Computed values

When PbZrO₃ (lead(II) zirconate) (space group P4mm, tetragonal) is calculated with DFT (LDA), the calculated energy band gap is 2.1 eV. When Ni₂SeTe (space group P6̄m2, hexagonal) is calculated with HSEsol, the calculated energy band gap is 0.0 eV. When a sheet of InGaS2 (two layers, turned 180°, S over Ga) is calculated with PBE+D3(BJ), the calculated energy band gap is 1.5 eV. We ran AM05 on GeHfO₈SiSn (space group P2, monoclinic) ((2+2) SL) and found that its calculated energy band gap is 2.3 eV. We ran LDA (VWN) on a sheet of TaSe2 (two layers, parallel, Se over a hollow) and found that its calculated energy band gap is 0.0 eV. When a sheet of GeC (two layers, turned 180°, C over a hollow) is calculated with DFT-HSE06, the calculated energy band gap is 1.8 eV. When Co₂Fe (space group P6̄m2, hexagonal) is calculated with DFT-PBE, the calculated energy band gap is 0.0 eV. We ran AM05 on BiScO₃ (bismuth scandium oxide) (space group R3c, rhombohedral) and found that its calculated energy band gap is 3.2 eV. As measured, WSe2 (2H) has a band gap of 1.2 eV (indirect, bulk). We ran SCAN on 3R-tungsten(IV) selenide and found that its calculated energy band gap is 1.1 eV. We ran GW (G₀W₀@PBE) on PtSiTi (space group F4̄3m, cubic) and found that its calculated energy band gap is 1.3 eV. We ran DFT (LDA) on B₂GaInP₂Sb₂ (space group P3m1, trigonal) ((2+2) SL) (remark: doubtful: the gap is so narrow that the bands may be crossed or inverted) and found that its calculated energy band gap is 0.0 eV. We ran HSE06@PBE on Ga₃InP₄ (space group Pmm2, orthorhombic) and found that its calculated energy band gap is 2.1 eV. We ran DFT-r2SCAN on GeMoSiTi (space group P6̄m2, hexagonal) ((2+2) SL) and found that its calculated energy band gap is 0.0 eV. We ran DFT-PBEsol on AlGaN₂ (space group P4̄m2, tetragonal) ((2+2) SL) and found that its calculated energy band gap is 2.7 eV. We ran r2SCAN+D3(BJ) on a 2D sheet of TaS₂ (tantalum disulphide) (bilayer, parallel stacking, S over S) and found that its calculated energy band gap is 0.0 eV. We ran rev-vdW-DF2 on a 2D sheet of GeS₄Sb₂ (remark: doubtful: the gap is so narrow that the bands may be crossed or inverted) and found that its calculated energy band gap is 0.1 eV.